DFT results

HSE06 predicts that K4VF6 [R-3c, #167] has a size of the largest magnetic moment inside any vanadium atomic sphere of 2.28 μB.
r2SCAN+rVV10 gives Ca2YGaTe5 [Cmc2_1, #36] a calculated Eg (direct) of 1.04 eV and a calculated energy gap including spin-orbit interaction of 0.78 eV.
r2SCAN+U predicts that K2CrCl5·H2O [Pnma, #62] has an EFG tensor eigenvalue Vzz for K of 0.95 ×10²¹ V/m², a K quadrupolar asymmetry parameter ηQ of 0.19, a K quadrupolar coupling magnitude of 1.39 MHz, a highest nuclear quadrupole resonance frequency of potassium of 0.699 MHz, an EFG tensor eigenvalue Vzz for Cr of -1.21 ×10²¹ V/m² and a Cr quadrupolar asymmetry parameter ηQ of 0.85.
r²SCAN predicts that Mg3VIr4 [P4/mmm, #123] has an average imaginary part of the interband relative permittivity (800–2500 nm) of 26.